Simulation summary

vdW-DF-C09 run on FeGe₂F₆ [P1̄], (001) in-plane biaxial strain of -3%, no out-of-plane cell relaxation finished: max. atomic spin moment ms = 3.641 Bohr magnetons
PBEsol run on Ni₃Zr₂ [Cmce] finished: Debye temperature ΘD from the average sound velocity = 339.2 K
PBEsol run on LaScO2Se [Cmcm], +1.2% uniaxial strain along [100] finished: computed lowest direct bandgap = 2.193 eV
PBEsol run on NiRuMoW [Pmm2], uniaxial strain ∥ [010]: -1.6% finished: computed Eg = 0.00 eV